When SrCaZn<sub>2</sub>As<sub>3</sub> (C2/m) is calculated with r²SCAN, the mean net atomic charge of Sr from Bader analysis is 1.43 e, the mean net atomic charge of Ca from Bader analysis is 1.43 e, the mean net atomic charge of Zn from Bader analysis is 0.49 e and the mean net atomic charge of As from Bader analysis is -1.28 e.
We ran r²SCAN on BaPd<sub>5</sub>Ge<sub>3</sub> (Cmcm) and found that its mean net atomic charge of Ba from Bader analysis is 1.33 e, its mean net atomic charge of Pd from Bader analysis is -0.38 e and its mean net atomic charge of Ge from Bader analysis is 0.20 e.
We ran r²SCAN on Mn<sub>2</sub>Ni<sub>4</sub>Zn<sub>2</sub>C (I4/mmm) and found that its mean net atomic charge of Mn from Bader analysis is 0.71 e, its mean net atomic charge of Ni from Bader analysis is -0.14 e, its mean net atomic charge of Zn from Bader analysis is 0.18 e and its mean net atomic charge of C from Bader analysis is -1.23 e.
We ran r²SCAN on Sr<sub>6</sub>AgZn<sub>5</sub> (Cmmm) and found that its mean net atomic charge of Sr from Bader analysis is 1.24 e, its mean net atomic charge of Ag from Bader analysis is -1.33 e and its mean net atomic charge of Zn from Bader analysis is -1.22 e.